Calculated properties

| compound | case | functional | remark | initial-state contribution to the Si 2p3/2 core-level shift relative to the substrate peak [eV] |
|---|---|---|---|---|
| pristine β-Si$_3$N$_4$(0001) | surface Si atom (bonded to 3 N, and to Xe of the adsorbate; 0.4 Å below the adsorbate-free surface's top heavy atom) beside reacted XeF2 (split into Xe (on Si) and 2 × F (on Si)), adsorbate coverage of 0.67 per nm² | r2SCAN ΔSCF on r2SCAN+rVV10 geometries | its lab check passed, but had no case like this; the surface is metastable, as it has a lower form; other products may be lower | 0.62 |